Simulation summary

Si6C3SnGe2 (space group Fmm2); r²SCAN; average distance from Ge to its 2 nearest neighbors: 2.037 Å
Ge2C3 (space group C2/m); HSE06; average distance from Ge to its 2 nearest neighbors: 1.960 Å